| Compound | Symmetry | Method | Remark | E_form [eV atom⁻¹] |
|---|---|---|---|---|
| Sc3Co6CdIn2 | C2/m | HSE06 | - | 0.09 |
| Li4Ba2Ca2SbAs3 | Cm | SCAN+rVV10 | doubtful: it includes the strain energy of another functional's geometry | -1.14 |
| BaSrCaWO6 | Cm | HSE06 | - | -2.84 |
| MgNiPtZn | F-43m | PBEsol | - | -0.44 |
| AlClI2 | P1 | MACE-MPA-0+D3(BJ) (machine-learned potential) | - | -1.20 |
| Ta5Ru3 | P4/mmm | r2SCAN | - | -0.31 |
| CsMgAgTe2 | Cmme | r2SCAN | - | -0.92 |
| Ir2Te | P6_3/mmc | r2SCAN+rVV10 | - | 0.34 |